{"formula": "Cl_i in an m-HfO2(001) stack with Ti3AlC(001) electrodes on both sides", "case": "distance to the outermost electrode plane 1.9 Å, interface 1, sheet density 7.5×10¹³ cm⁻²", "xc": "r²SCAN", "remark": "one site in one model; not checked against measurements", "E_f at the electrode's EF (Cl2 molecule reference) [eV]": -1.33}
{"formula": "carbon interstitial in an amorphous Al2O3 capacitor stack with Ru(0001) electrodes", "case": "distance to the outermost electrode plane 1.1 Å, interface 1, sheet density 10.5×10¹³ cm⁻²", "xc": "LAK", "remark": "one site in one model; not checked against measurements", "formation energy at the electrode's Fermi level (against graphite) [eV]": 0.60}
{"formula": "substitutional H_O in the TiN(001)-electrode/a-HfO2/TiN(001)-electrode stack", "case": "interface #1, 8.3 Å from the electrode's outermost atomic layer, in amorphous HfO2, CN = 3 (Hf), 8.6×10¹³/cm²", "xc": "LAK", "remark": "one site in one model; includes a wider rearrangement of the stack; not checked against measurements", "defect formation energy at the electrode Fermi level, referenced to H2 and O2 molecules [eV]": 5.45}
{"formula": "Ti vacancy in a stack of amorphous HfO2 and amorphous SiO2 between TiN(001) electrodes with 1.7 more O per nm²", "case": "4.2 Å inside the electrode from interface 1 (with the amorphous HfO2), at a site bonded to 6 N, 8.6×10¹³ per cm²", "xc": "LAK", "remark": "one site in one model; not checked against measurements", "E_f(EF = EF,electrode) relative to hcp Ti [eV]": 2.31}
{"formula": "Hf substituting for Al in a stack of amorphous Al2O3 sandwiched between Mo(110) electrodes, with 6.2 nm⁻² of excess O", "case": "z = 2.3 Å from the electrode's outer plane, interface 1, 5 O coordination, 8.9×10¹³ cm⁻²", "xc": "LAK", "remark": "one site in one model; not checked against measurements", "formation energy at the electrode's Fermi level (against hcp Hf and fcc Al) [eV]": -0.44}
{"formula": "F_O in the Ru(0001)/a-HfO2/Ru(0001) stack", "case": "interface #1, 4.0 Å from the electrode's outermost atomic layer, in amorphous HfO2, CN = 3 (Hf), 10.5×10¹³/cm²", "xc": "r²SCAN", "remark": "one site in one model; the defect moves or rebonds away from this site; not checked against measurements", "defect formation energy at the electrode Fermi level, referenced to F2 and O2 molecules [eV]": -0.57}
{"formula": "Al_Hf substitutional defect in the Mo(110)/m-HfO2(010)/Mo(110) heterostructure", "case": "interface #1, 8.2 Å from the electrode's outermost atomic layer, in the monoclinic phase of HfO2, CN = 7 (O), 9.4×10¹³/cm²", "xc": "HSE", "remark": "one site in one model; a hybrid's energy for a metal is a doubtful reference; not checked against measurements", "E_f at the electrode Fermi level, relative to fcc Al and hcp Hf [eV]": 2.30}